Simulation summary

compound  system  theory  remark  result
Mo(110) (clean surface)  tetrakis(dimethylamido)hafnium adsorbed on a full inhibitor layer of (dimethylamino)trimethylsilane (bound by SiMe3(NMe2) → SiC5H14N* + ½ H2; 2.0 per nm²), lateral cell area 1.54 nm², under 10 Pa of gas  transition-state theory on rev-vdW-DF2//r2SCAN+rVV10  not checked against measurements; with estimated vibrations  log10(equilibrium coverage) of the molecularly adsorbed species at 250 °C, as a fraction of sites and with reactions neglected -11.3
SiOCH model surface of methylated a-SiO2 (2.8 Si-CH3/nm², 1.4 OH/nm²)  (cyclopentadienyl)trimethoxohafnium adsorbed, lateral cell area 1.45 nm², under 10 Pa of gas  transition-state theory on HSE06-D3(BJ)//r2SCAN+rVV10  not checked against measurements; one patch of a glass that a learned potential made; the slab may have a lower form  log10(equilibrium coverage) of the molecularly adsorbed species at 250 °C, as a fraction of sites and with reactions neglected -8.0
Ru(0001) (clean surface)  HfCl4 adsorbed on a full inhibitor layer of trimethylamine (bound by NMe3 → C3H8N* + ½ H2; 3.2 per nm²), lateral cell area 1.57 nm², under 10 Pa of gas  transition-state theory on optB88-vdW//r2SCAN+rVV10  not checked against measurements; it binds more strongly between the inhibitors; rates may be too high at low temperature; with estimated vibrations  log10(equilibrium coverage) of the molecularly adsorbed species at 250 °C, as a fraction of sites and with reactions neglected -7.6
bare W(110)  butanal adsorbed, 1.13 nm² cell, gas at 10 Pa  transition-state theory on rev-vdW-DF2//r2SCAN+rVV10  this method missed its lab check on desorption  log10(equilibrium coverage) of the molecularly adsorbed species at 250 °C, as a fraction of sites and with reactions neglected 0.0
pristine (100) surface of TiN  MoO2Cl2 adsorbed on a full inhibitor layer of butanal (bound by butanal → C4H7O* + ½ H2; 5.6 per nm²), less one molecule per cell,, lateral cell area 1.78 nm², under 10 Pa of gas  transition-state theory on rev-vdW-DF2//r2SCAN+rVV10  not checked against measurements; with estimated vibrations  log10(equilibrium coverage) of the molecularly adsorbed species at 400 °C, as a fraction of sites and with reactions neglected -4.3
Cu(111) (clean surface)  bis(cyclopentadienyl)ruthenium adsorbed on a full inhibitor layer of butylphosphonic acid (bound by BuPO3H2 → PC4H10O3* + ½ H2; 5.4 per nm²), lateral cell area 1.48 nm², under 10 Pa of gas  transition-state theory on optB88-vdW//r2SCAN+rVV10  not checked against measurements; with estimated vibrations  log10(equilibrium coverage) of the molecularly adsorbed species at 250 °C, as a fraction of sites and with reactions neglected -7.6
Co(0001) (clean surface)  bis(ethylcyclopentadienyl)ruthenium adsorbed on a full inhibitor layer of (dimethylamino)trimethylsilane (bound by SiMe3(NMe2) → SiC5H14N* + ½ H2; 2.0 per nm²), less one molecule per cell,, lateral cell area 1.47 nm², under 10 Pa of gas  transition-state theory on r2SCAN+rVV10  not checked against measurements; with estimated vibrations  log10(equilibrium coverage) of the molecularly adsorbed species at 250 °C, as a fraction of sites and with reactions neglected -2.8
amorphous HfO2 with 6.7×10¹⁴ OH/cm²  tetrakis(dimethylamido)titanium adsorbed, lateral cell area 1.19 nm², under 10 Pa of gas  transition-state theory on HSE06-D3(BJ)//r2SCAN+rVV10  not checked against measurements; includes a rearrangement of the surface; one patch of a glass that a learned potential made  log10(equilibrium coverage) of the molecularly adsorbed species at 250 °C, as a fraction of sites and with reactions neglected -3.1